Simulation summary

Task: estimate the r²SCAN result for Ce_C in cubic diamond (C) (neutral charge state).
Answer: Ce-C bond length (4 nearest C atoms) 2.00 Å and Ce–C stretching force constant for the 4 nearest C neighbors 23.7 eV/Å²